{"compound": "wurtzite AlN", "space_group": "P63mc", "system": "Ge on Al's site next to interstitial N, charge -2, Cs symmetry", "method": "RPBE at r2SCAN's lattice", "bond length r(N–Ge) in the defect centre [Å]": 1.783}